Simulation summary

HfTa3B8 (No. 191) / DFT (PBEsol) (remark: doubtful) / energy relative to the composition-weighted average of HfB2 and TaB2 in their P6/mmm forms -3.349 meV per atom